DFT results

With DFT-r2SCAN, we obtain for a missing selenium atom complexed with an indium-on-zinc substitution in zinc selenide (in the q = -1 charge state) a net Bader charge of one selenium atom located 4.2 Å from the centre of the defect of -0.80 e, an average Bader charge of 2 Zn atoms 4.2 Å from the defect center of 0.79 e, an average Bader charge of 2 Se atoms 4.4 Å from the defect center of -0.81 e, a net Bader charge of one selenium atom located 4.8 Å from the centre of the defect of -0.81 e and a net Bader charge of one zinc atom located 4.9 Å from the centre of the defect of 0.80 e.
Calculations on Be on In's site next to Se on P's site in zinc-blende InP (F-43m) (charge 0, atom: Se with 1 Be at 2.47 Å and 3 In at 2.71 Å, part of the defect) with DFT-r2SCAN yield a ground-state Bader charge of Se of -0.87 e.